Computed values

Calculations on a Si3≡Si• dangling bond near the HfSiO4/Si(001) interface (0.5 Å into the Si from interface 2, the lower (001) face of Si against HfSiO4, total charge 0, reaction: Si-F + H2O → Si-OH + HF) with r²SCAN+rVV10 + transition-state theory with a kT/h prefactor (remark: one path at one site in one model; an end point may not be fully relaxed; not checked against measurements) yield a lg(k_f/s⁻¹), ZPE-corrected, at 125 °C of 5.9, a lg(k_f/s⁻¹), ZPE-corrected, at 400 °C of 9.0, a log10 k_r (s⁻¹, ZPE-corrected, T = 125 °C) of 5.3 and a log10 k_r (s⁻¹, ZPE-corrected, T = 400 °C) of 8.6.

With r²SCAN+rVV10 + transition-state theory with a kT/h prefactor, we obtain for an N dangling bond (backed by three Ga) near the interface of SiO2 on the polar faces of Al0.25Ga0.75N (1.0 Å into the Al0.25Ga0.75N from interface 2, the N face, (000-1), of Al0.25Ga0.75N against SiO2, total charge 0, reaction: N-H + H′2 → N-H′ + HH′) (remark: one path at one site in one model; not checked against measurements) a lg(k_f/s⁻¹), ZPE-corrected, at 125 °C of -30.5, a lg(k_f/s⁻¹), ZPE-corrected, at 400 °C of -12.6, a log10 k_r (s⁻¹, ZPE-corrected, T = 125 °C) of -30.5 and a log10 k_r (s⁻¹, ZPE-corrected, T = 400 °C) of -12.6.